DFT results

r²SCAN run on WReC [#156] finished: volume = 12.1 Å³/atom
r²SCAN run on K3BaMgSi [P4/nmm] finished: volume = 52.1 Å³/atom